DFT results

Q: What does PBEsol on r²SCAN+rVV10 geometries give for S_N at the 180° (11-20) domain wall in wurtzite AlN (the armchair inversion boundary, charge +1, one defect per 107 Å² of wall, wall moving held flat) (remark: not checked against measurements)?
A: The barrier to domain-wall motion in the defect-free reference, same wall area is 1.873 eV.

Task: estimate the PBEsol on r²SCAN+rVV10 geometries result for Si on the Hf sublattice at the 180° domain boundary on (100) in polar orthorhombic Hf0.5Zr0.5O2 (Pca2_1, No. 29) (with the tetragonal pattern reversed and the polar layers in register, cations ordered in planes that alternate along c, charge 0, defect at (0, 0, 0) of the non-polar parent's cell, one defect per 51 Å² of wall, wall moving with oxygen crossing the cation plane) (remark: not checked against measurements).
Answer: barrier to domain-wall motion in the defect-free reference, same wall area 0.116 eV

Task: estimate the PBEsol on r²SCAN+rVV10 geometries result for Mg on the Zr sublattice at the 180° domain boundary on (010) in polar orthorhombic ZrO2 (Pca2_1, No. 29) (with the tetragonal pattern reversed and the polar layers in register, which is locally Pbca, charge -2, defect at (0, 0, 0) of the non-polar parent's cell, one defect per 54 Å² of wall, wall moving with oxygen crossing the cation plane) (remark: not checked against measurements).
Answer: barrier to domain-wall motion in the defect-free reference, same wall area 0.650 eV

Q: What does HSE06 on r²SCAN+rVV10 geometries give for a vacancy of O at the 180° domain wall on (010) in polar orthorhombic (Pca21) Hf0.5Zr0.5O2 (with the tetragonal pattern kept and the polar layers in register, cations ordered in planes that alternate along c, charge +2, defect at (0.25, 0.75, 0.25) of the non-polar parent's cell, 3-fold O site, one defect per 53 Å² of wall, wall moving with oxygen staying in its cation tetrahedron) (remark: not checked against measurements)?
A: The barrier to domain-wall motion in the defect-free reference, same wall area is 0.145 eV.

Q: What does PBEsol on r²SCAN+rVV10 geometries give for Sr in place of Hf paired with a vacancy of O at the 180° domain wall on (010) in polar orthorhombic (Pca21) Hf0.5Zr0.5O2 (with the tetragonal pattern kept and the polar layers in register, cations ordered in planes that alternate along c, charge 0, defect at (0, 0, 0) and (0.25, -0.25, 0.25) of the non-polar parent's cell, 3-fold O site, one defect per 53 Å² of wall, wall moving with oxygen staying in its cation tetrahedron) (remark: not checked against measurements)?
A: The barrier to domain-wall motion in the defect-free reference, same wall area is 0.127 eV.

Task: estimate the HSE06 on r²SCAN+rVV10 geometries result for Ta in place of Hf at the 180° domain wall on (010) in polar orthorhombic (Pca21) Hf0.5Zr0.5O2 (with the tetragonal pattern reversed and the polar layers in register, which is locally Pbca, cations ordered in planes that alternate along c, charge +1, defect at (0, 0, 0) of the non-polar parent's cell, one defect per 53 Å² of wall, wall moving with oxygen crossing the cation plane) (remark: not checked against measurements).
Answer: barrier to domain-wall motion in the defect-free reference, same wall area 0.849 eV

Q: What does r²SCAN on r²SCAN+rVV10 geometries give for La in place of Hf at the 180° domain wall on (010) in polar orthorhombic (Pca21) HfO2 (with the tetragonal pattern reversed and the polar layers in register, which is locally Pbca, charge -1, defect at (0, 0, 0) of the non-polar parent's cell, one defect per 106 Å² of wall, wall moving with oxygen crossing the cation plane) (remark: not checked against measurements)?
A: The barrier to domain-wall motion in the defect-free reference, same wall area is 1.609 eV.

Q: What does HSE06 on r²SCAN+rVV10 geometries give for Sm on the Hf sublattice at the 180° domain boundary on (010) in polar orthorhombic Hf0.5Zr0.5O2 (Pca2_1, No. 29) (with the tetragonal pattern reversed and the polar layers in register, which is locally Pbca, cations ordered in planes that alternate along c, charge -1, defect at (0, 0, 0) of the non-polar parent's cell, one defect per 53 Å² of wall, wall moving with oxygen crossing the cation plane) (remark: not checked against measurements)?
A: The barrier to domain-wall motion in the defect-free reference, same wall area is 0.849 eV.

Q: What does LDA on r²SCAN+rVV10 geometries give for Sc on the Hf sublattice at the 180° domain boundary on (010) in polar orthorhombic HfO2 (Pca2_1, No. 29) (with the tetragonal pattern reversed and the polar layers in register, which is locally Pbca, charge -1, defect at (0, 0, 0) of the non-polar parent's cell, one defect per 53 Å² of wall, wall moving with oxygen crossing the cation plane) (remark: not checked against measurements)?
A: The barrier to domain-wall motion in the defect-free reference, same wall area is 0.840 eV.

Q: What does r²SCAN+rVV10 give for C_N at the 180° (10-10) domain wall in wurtzite AlN (the zigzag inversion boundary IDB*, charge -1, one defect per 93 Å² of wall, wall moving held flat) (remark: not checked against measurements)?
A: The barrier to domain-wall motion in the defect-free reference, same wall area is 3.109 eV.

Task: estimate the r²SCAN on r²SCAN+rVV10 geometries result for Nb replacing a host Li atom at the 180° domain wall lying in the (11-20) plane of ferroelectric LiNbO3 (R3c) (the Y wall, charge +4, defect at (0.25, 0.25, 0.25) of the non-polar parent's rhombohedral cell, one defect per 82 Å² of wall) (remark: not checked against measurements).
Answer: barrier to domain-wall motion in the defect-free reference, same wall area 0.214 eV

Task: estimate the r²SCAN+rVV10 result for F on the O sublattice at the 180° domain boundary on (100) in polar orthorhombic HfO2 (Pca2_1, No. 29) (with the tetragonal pattern reversed and the polar layers in register, charge +1, defect at (0.25, 0.75, 0.25) of the non-polar parent's cell, 3-fold O site, one defect per 51 Å² of wall, wall moving with oxygen crossing the cation plane) (remark: not checked against measurements).
Answer: barrier to domain-wall motion in the defect-free reference, same wall area 0.097 eV

Task: estimate the r²SCAN+rVV10 result for Y in place of Hf paired with a vacancy of O at the 180° domain wall on (100) in polar orthorhombic (Pca21) Hf0.5Zr0.5O2 (with the tetragonal pattern reversed and the polar layers in register, cations ordered in planes that alternate along c, charge +1, defect at (0, 0, 0) and (0.25, -0.25, 0.25) of the non-polar parent's cell, 3-fold O site, one defect per 51 Å² of wall, wall moving with oxygen crossing the cation plane) (remark: not checked against measurements).
Answer: barrier to domain-wall motion in the defect-free reference, same wall area 0.112 eV

Task: estimate the LDA on r²SCAN+rVV10 geometries result for N on the O sublattice at the 180° domain boundary on (100) in polar orthorhombic Hf0.5Zr0.5O2 (Pca2_1, No. 29) (with the tetragonal pattern kept and the polar layers in register, cations ordered in planes that alternate along c, charge -1, defect at (0.25, 0.75, 0.25) of the non-polar parent's cell, 3-fold O site, one defect per 51 Å² of wall, wall moving with oxygen staying in its cation tetrahedron) (remark: not checked against measurements; depends on the cell's width).
Answer: barrier to domain-wall motion in the defect-free reference, same wall area 0.293 eV

Task: estimate the r²SCAN+rVV10 result for a proton bound to O at the 180° domain wall on (100) in tetragonal BaTiO3 (with a and b clamped to SrTiO3, charge +1, defect at (0, 0.5, 0.5) of the non-polar parent's cell, one defect per 65 Å² of wall, wall moving held flat) (remark: not checked against measurements).
Answer: barrier to domain-wall motion in the defect-free reference, same wall area 0.296 eV

Task: estimate the r²SCAN+rVV10 result for Ta_Al at the 180° (11-20) domain wall in wurtzite AlN (the armchair inversion boundary, charge +2, one defect per 107 Å² of wall, wall moving held flat) (remark: not checked against measurements).
Answer: barrier to domain-wall motion in the defect-free reference, same wall area 2.042 eV